{"formula": "Mo5Ge2As2", "sg": "C2/m, No. 12", "xc": "DFT-PBEsol", "net magnetic moment μ [Bohr magnetons per atom]": 0.00}
{"formula": "AlNOF4", "sg": "P21, No. 4", "xc": "r2SCAN+rVV10", "net magnetic moment μ [Bohr magnetons per atom]": 0.00}
{"formula": "In4HgP4S", "sg": "R3m, No. 160", "xc": "r2SCAN+rVV10", "net magnetic moment μ [Bohr magnetons per atom]": 0.00}
{"formula": "GaBe2CuSe4", "sg": "I-4, No. 82", "xc": "r2SCAN+rVV10", "net magnetic moment μ [Bohr magnetons per atom]": 0.00}
{"formula": "La4Ni2ZrTiO12", "sg": "P-1", "xc": "r2SCAN+U", "net magnetic moment μ [Bohr magnetons per atom]": 0.00}
{"formula": "LiNiPtSb", "sg": "P4/nmm", "xc": "DFT-PBEsol", "net magnetic moment μ [Bohr magnetons per atom]": 0.00}
{"formula": "Th4Ga3Pd11La2O10", "sg": "I4/mmm, No. 139", "xc": "DFT-r2SCAN", "net magnetic moment μ [Bohr magnetons per atom]": 0.00}
{"formula": "W3Mg2O8", "sg": "P63mc, No. 186", "xc": "r2SCAN+U", "net magnetic moment μ [Bohr magnetons per atom]": 0.00}